Simulation summary

formula & case & functional & remark & result \\
\hline
bare Cu(111) slab & P atom (bonded to 3 F, and to Cu of the surface) of intact adsorbed PF3, adsorbed at a surface density of 1.14 × 10¹⁴ per cm² & RPBE ΔSCF on r²SCAN+rVV10 geometries & not checked against measurements & EB(P 2p3/2) + Φ(adsorbate-free surface) − EB(P 2p3/2 of P bonded to 3 F in gas-phase PF3) -3.14 eV \\
gaseous phosphorus pentafluoride (PF5) & P atom (bonded to 5 F), gas phase, single molecule & CCSD(T) with a fixed core hole on r²SCAN+rVV10 geometries & - & XPS chemical shift of P 2p3/2 vs. P bonded to 3 H in PH3(g) 7.43 eV \\